Al1 Cu4 (space group No. 198), r2SCAN-optimized geometry by LAK -> ballistic conductance per area (across the (001) plane) 0.403 ×10¹⁵ S/m², ballistic conductance per area (across the (110) plane) 0.399 ×10¹⁵ S/m², ballistic conductance per area (across the (111) plane) 0.410 ×10¹⁵ S/m²
amorphous oxide with a metal composition of In:Ga:Zn = 5:1:6, O atom (neighbours Zn at 1.98 Å (which has 4 O), Zn at 2.00 Å (4 O), In at 2.14 Å (4 O), In at 2.23 Å (6 O); 3.18 Å from the defect) at an O vacancy (charge +1; the missing O was bonded to 2 In and 2 Zn; nearest metals In at 1.7 Å, In at 2.1 Å, Zn at 2.4 Å, Zn at 2.7 Å and Zn at 2.9 Å) by r2SCAN (remark: a learned potential made the glass; it may ionize in a larger cell; this form is never the stable one in HSE06) -> net s spin on the atom (in its PAW sphere) 0.005 electrons, net p spin on the atom (in its PAW sphere) 0.060 electrons
isolated neutral Cu–Hf atom pair, minimum-energy electronic state among those found by scalar-relativistic r2SCAN -> energy of the next electron configuration found above the lowest (1 Å apart) 0.82 eV, energy of the next electron configuration found above the lowest (1.1 Å apart) 0.69 eV, energy of the next electron configuration found above the lowest (1.2 Å apart) 0.47 eV, energy of the next electron configuration found above the lowest (1.3 Å apart) 0.05 eV, energy of the next electron configuration found above the lowest (1.4 Å apart) 0.05 eV, energy of the next electron configuration found above the lowest (1.5 Å apart) 0.08 eV
one Ru atom on free-standing graphene with a six-atom hole (one ring) whose 6 rim atoms each carry one F by r2SCAN+rVV10 (remark: this method missed its lab check; the highest hop lies on one face, not in the crossing) -> energy relative to the free atom (at the transition state for passing through) -0.38 eV, energy relative to bulk Ru (at the transition state for passing through) 6.29 eV, energy relative to an adatom on the pristine sheet (at the transition state for passing through) 1.06 eV